Within MACE-MPA-0 (machine-learned potential), orthorhombic ordered Sn0.1Si0.4Ge0.5 (Imm2, #44) is found to have a formation enthalpy of 0.05 eV atom⁻¹. orthorhombic ordered Hf0.6Zr0.4N (Immm, #71) (+2% biaxial strain parallel to (100)) was studied in PBE, where its density of states N(E) averaged over approximately EF ± 0.2 eV equals 0.319 states/eV per atom, its strain-induced change in total energy equals 14.01 meV atom⁻¹ and its average in-plane stress (tensile positive) equals 9.482 GPa. Within PBE, goethite (HFeO2) (Pnma) (+3% biaxial strain in the (010) plane, other dimensions held) is found to have a mean distance to the closest neighbouring atom of 1.441 angstrom, a shortest H nearest-neighbour distance of 0.985 angstrom and a maximum distance from H to its first-shell neighbors of 0.985 angstrom. orthorhombic Al2B2N3Sb (Amm2, #38) was studied in PBEsol, where its volume per atom equals 14.2 Å³ per atom. MnFe5 (P-3m1) (+0.75% biaxial strain in the (0001) plane) was studied in LDA, where its magnetic moment per atom equals 1.81 μ_B/atom. cubic SnTi3 (Pm-3m, #221) was studied in r2SCAN, where its Hill-averaged Poisson ratio equals 0.323. Within PBEsol, hexagonal CuSe (+1% biaxial strain parallel to (0001)) is found to have a relative change in the (0001) interplanar spacing of -0.427 %. Within GFN1-xTB (tight binding), orthorhombic B2NP (Pmm2, #25) (remark: doubtful) is found to have a volume per atom of 11.8 Å³ per atom. trigonal Mg3P2 (P-3m1, #164) was studied in PW91, where its hole effective mass (harmonic mean over directions) equals 0.290 m₀, its polycrystalline shear modulus in the Voigt-Reuss-Hill approximation equals 27.83 GPa, its Hill-averaged Young's modulus equals 72.33 GPa, its elastic stiffness coefficient c11 equals 112.6 GPa and its elastic stiffness coefficient c12 equals 47.08 GPa. tetragonal Cd3S2Te (I4/mmm, #139) was studied in LDA, where its density of states N(E) averaged over approximately EF ± 0.2 eV equals 0.155 states/eV per atom. hexagonal Mo2WTaS8 (P-6m2, #187) was studied in PBE+D3(BJ), where its formation enthalpy equals -1.03 eV atom⁻¹. Within PBE+U, Ca2MnGaF9 (P21) is found to have a calculated gap between occupied and unoccupied bands at the sampled k-points (may overestimate the band gap, reported as 0 below 0.1 eV) of 3.86 eV. monoclinic VAlZn4O8 (P2/m, #10) was studied in RPBE, where its formation enthalpy equals -1.77 eV atom⁻¹. orthorhombic PbTiBa2O6 (Amm2, #38) was studied in LAK (remark: doubtful), where its hole effective mass (harmonic mean over directions) equals 1.387 m₀. orthorhombic NaI (Cmmm, #65) was studied in PBE+D3(BJ), where its ρ equals 3.760 g/cm^3, its mean distance to the closest neighbouring atom equals 3.154 angstrom, its a-axis length equals 4.797 angstrom, its c equals 4.097 angstrom and its minimum pair distance r_min around Na sites equals 3.154 angstrom. Measurements on NaI (Fm-3m) find a density of 3.6587 g/cm³ (273 K). cubic Ti (Im-3m, #229) (at p = 2 GPa) was studied in MEAM (force field), where its ΔH relative to P6/mmm equals -123.7 meV atom⁻¹.